Simulation summary

The reaction SiH4 → SiH3* + H* on dried a-SiO₂ substrate with strained Si exposed at the surface and free OH at 1.4 groups/nm² (1.45 nm² cell, gas at 10 Pa) was studied in transition-state theory on rev-vdW-DF2//r2SCAN+rVV10 (remark: this method missed its lab check on sticking probabilities; one patch of a glass that a learned potential made; the slab has a lower form; with estimated vibrations), where its log10 of the rate constant of the reaction from the adsorbed state in s⁻¹ (250 °C) equals 7.1.
The reaction O-H* + HfCp2Cl2 → O-Hf(C5H5)Cl2* + CpH (HfCp2Cl2 = dichlorobis(cyclopentadienyl)hafnium) at a full inhibitor layer of (dimethylamino)trimethylsilane (bound by SiMe3(NMe2) + H* → SiC3H9* + C2H7N; 2.5 per nm²), less one molecule per cell, on amorphous HfO2 with 6.7 OH per nm² (1.19 nm² cell, gas at 10 Pa) was studied in transition-state theory on ωB97M-V//r2SCAN+rVV10 (remark: not checked against measurements; from a constrained structure, not a true saddle; one patch of a glass that a learned potential made; with estimated vibrations), where its log10 of the rate constant of the reaction from the adsorbed state in s⁻¹ (250 °C) equals -12.3.
The reaction [C5H4N]* + Hf(MeCp)2Me(OMe) → Me* + [C5H4N]Hf(MeCp)2(OMe)* (Hf(MeCp)2Me(OMe) = methoxo(methyl)bis(methylcyclopentadienyl)hafnium) at a full inhibitor layer of pyridine (bound by pyridine → C5H4N* + ½ H2; 4.7 per nm²), less one molecule per cell, on bare W(110) surface (1.48 nm² cell, gas at 10 Pa) was studied in transition-state theory on optB88-vdW//r2SCAN+rVV10 (remark: not checked against measurements; from a constrained structure, not a true saddle; the top may be a constrained point on the way into the layer; with estimated vibrations), where its log10 of the rate constant of the reaction from the adsorbed state in s⁻¹ (250 °C) equals -1.1.
Within transition-state theory on optB88-vdW//r2SCAN+rVV10, the reaction Ru(tmm)(CO)2* + H2 → Ru(tmm)(CO)(H2)* + CO on amorphous Si3N4 with 4.3 NH2 and 4.3 NH per nm², carrying the product of Ru(tmm)(CO)3 → Ru(tmm)(CO)2* + CO (1.16 nm² cell, gas at 10 Pa) (remark: not checked against measurements; a lower path may exist; its edge-sharing tetrahedra may be unusually reactive; one patch of a glass that a learned potential made; the slab has a lower form; with estimated vibrations) is found to have a log10 of the rate constant of the reaction from the adsorbed state in s⁻¹ (250 °C) of -5.7.
Within transition-state theory on rev-vdW-DF2//r2SCAN+rVV10, the reaction O-H* + WCl5 → O-WCl4* + HCl at a full inhibitor layer of aniline (bound by aniline + OH* → C6H6N* + H2O; 4.5 per nm²), less one molecule per cell, on amorphous Al₂O₃ surface bearing 7.2 OH groups per nm² (1.11 nm² cell, gas at 10 Pa) (remark: not checked against measurements; a surface atom is drawn up, over an unknown barrier; an unconfirmed saddle; one patch of a glass that a learned potential made; the slab has a lower form; with estimated vibrations) is found to have a log10 of the rate constant of the reaction from the adsorbed state in s⁻¹ (400 °C) of -1.0.
The reaction [C2H5O]* + Ru(EtCp)2 → EtCp* + [C2H5O]Ru(EtCp) (Ru(EtCp)2 = bis(ethylcyclopentadienyl)ruthenium) at a full inhibitor layer of ethanol (bound by EtOH → C2H5O* + ½ H2; 5.4 per nm²) on bare Co(0001) surface (1.47 nm² cell, gas at 10 Pa) was studied in transition-state theory on optB88-vdW//r2SCAN+rVV10 (remark: not checked against measurements; a higher saddle may lie on the way; an inhibitor lifts off the surface, over an unknown barrier; an unconfirmed saddle; with estimated vibrations), where its log10 of the rate constant of the reaction from the adsorbed state in s⁻¹ (250 °C) equals -17.5.